compound & system & functional & remark & result \\
\hline
I41/amd Sn(110) on Pnma Bi2S3(100) & - & r2SCAN+rVV10 & this method failed a lab check: work of separation & W_sep 0.45 J m⁻² \\
β-(AlxIn1−x)2O3 (x = 0.75)/β-(AlxGa1−x)2O3 (x = 0.375), pseudomorphic on β-Ga2O3(010) & - & a dielectric-dependent hybrid + SOC & this method failed a lab check: barrier for holes & band offset VBM(first layer) − VBM(second layer) -0.255 eV \\
Ni2In3 on ZnO(000-1) & - & r²SCAN & - & specific interfacial energy 1.21 J m⁻² \\
film of tetragonal ZrO2(101) on Pd(111) & - & r2SCAN+rVV10 & an idealized interface; this method failed its lab check & high-frequency (clamped-ion) inverse interface capacitance -0.1 m²/F; extra SiO₂-equivalent thickness with electronic screening only 0.0 angstrom \\
film of AlAs(110) on AgInS2(110) & - & r2SCAN+rVV10 & - & W_sep 1.61 J m⁻²; minimum atom–atom separation across the interface 2.27 angstrom; interface dipole potential step -0.06 eV \\
film of NiSi2(111) on Sb2Te2Se(0001) & - & r2SCAN+rVV10 & this method failed a lab check: work of separation & W_sep 0.53 J m⁻² \\
ScNi2Ga/SiGe(001) metal-semiconductor junction & - & r2SCAN with HSE06 band edges & this method failed its lab check & electron Schottky barrier 0.41 eV; hole Schottky barrier 0.63 eV \\
C2/c Cu6Sn5(100) on I-43d Sc4C3(110) & - & r2SCAN+rVV10 & - & closest atomic contact across the interface 2.05 angstrom; interface dipole barrier 2.21 eV \\
Fm-3m Au(111) on C2/c Al2Ge2O7(11-1) & - & r2SCAN+rVV10 & - & closest atomic contact across the interface 2.51 angstrom; interface dipole barrier 0.04 eV \\
P-6m2 NbN(10-10) on R3c LiTaO3(11-20) & - & r2SCAN+rVV10 & this method failed a lab check: work of separation & W_sep 1.91 J m⁻² \\
ZrSi(010)/Mg3P2(100) & - & r2SCAN+rVV10 with HSE06 band edges & this method failed a lab check: a barrier's change between two metals on one substrate & electron Schottky barrier 0.72 eV; hole Schottky barrier 1.52 eV \\
interface between a-Tm2O3 and GaN & - & r²SCAN & a learned potential made the glass & dielectric layer mass density 8.942 g cm⁻³; high-frequency dielectric constant of the insulator 3.737 \\
film of Ba3SnO(110) on hexagonal MoS2(0001) & - & r2SCAN+rVV10 & this method failed a lab check: work of separation & W_sep 0.68 J m⁻² \\
Sb substituting for Si at the MoSi2(110)/Si(001) interface & 1.12×10¹⁴ atoms/cm² & HSE06 & an idealized interface; the same calculation in r2SCAN failed its lab check & electron Schottky barrier height 0.72 eV; p-type SBH 0.43 eV \\
Cu2ZnSnS4(100)/AlGa3N4(010) [wurtzite (11-20)] junction & - & r2SCAN+rVV10 with HSE06 band edges & - & band offset VBM(film) − VBM(substrate) 1.74 eV; band offset CBM(film) − CBM(substrate) -0.66 eV \\
Zn(0001) on a molybdenum disilicide-structured WSi2(001) substrate & - & r2SCAN+rVV10 & - & W_sep 1.96 J m⁻²; Wad (capped at 2γ_metal) 1.15 J m⁻²; contact angle 0 deg; interfacial distance 2.06 angstrom \\
Ru(0001) on a rhombohedral perovskite-structured LaAlO3(10−10) substrate & - & r2SCAN+rVV10 with HSE06 band edges & - & electron Schottky barrier 2.30 eV \\
β-Al1.25In0.5Ga0.25O3/β-Ga2O3, pseudomorphic on β-Ga2O3(010) & - & a dielectric-dependent hybrid + SOC & this method failed a lab check: barrier for holes & band offset VBM(first layer) − VBM(second layer) -0.121 eV \\
film of NiSb(10-11) on SrGa4O7(110) & - & r2SCAN+rVV10 & this method failed a lab check: work of separation & W_sep 1.40 J m⁻² \\
film of ZrIr3(110) on LaCrO3(100) & - & r2SCAN+rVV10 & - & closest atomic contact across the interface 2.01 angstrom; interface dipole barrier -0.12 eV \\
film of tetragonal ZrO2(001) on RbI(100) & - & r2SCAN+rVV10 & - & W_sep 0.36 J m⁻²; closest atomic contact across the interface 2.99 angstrom; interface dipole barrier 1.34 eV \\
WS2 on ZrSe3 & - & HSE06 with r2SCAN's spin-orbit shift & - & theoretical band gap of the bottom layer 1.222 eV; theoretical band gap of the top layer 2.044 eV \\
film of LaNbO4(010) on Si3Ge(112) [diamond structure (110)] & - & r2SCAN+rVV10 & - & W_sep 1.05 J m⁻²; closest atomic contact across the interface 1.70 angstrom; interface dipole barrier -1.54 eV \\
Pm-3m NiAl(110) on Fm-3m K2Te(110) & - & r2SCAN+rVV10 & - & closest atomic contact across the interface 3.06 angstrom; interface dipole barrier 2.35 eV \\